ωB97X-D3(BJ) predicts that gaseous SiCpH3⁺ (doublet, cation of: (cyclopentadienyl)silane) has a widest angle at silicon between two Si–H bonds of 114 degrees.